| formula | case | functional | remark | attacked-Hf Bader charge [e] | Bader charge q(O) of the leaving atom [e] | net Bader charge on the reacting molecule's attacking H [e] | Bader charge on the transferred H atom [e] |
|---|---|---|---|---|---|---|---|
| amorphous-phase Hf₂Si₂O₅N₂ | reaction Hf-O + H2 → Hf-H + H-O of one molecule with one Hf-O bond, at one 2.17 Å bond picked as typical, with the attacked Hf bonded to 6 O and 1 N, and the leaving O to 1 Si and 2 Hf at angles of 98° and 121° to the bond, in the product | r²SCAN+rVV10 | a learned potential made the glass; other bonds change too; the attacked bond doesn't fully break | 2.54 | -1.47 | -0.56 | 0.65 |